Simulation summary

crystal & symmetry & case & theory & lowest optical phonon at the zone centre (negative if imaginary) [cm⁻¹] \\
\hline
Cu2GaPSe4 & I-42m, No. 121 & in the unit cell of Cu2GaAsSe4 & DFT (PBEsol) & 51.93 \\
CdZn2STe2 & I-4m2, No. 119 & uniaxial ε_[001] = +3%, ε_⊥ = 0 & r2SCAN meta-GGA & 41.42 \\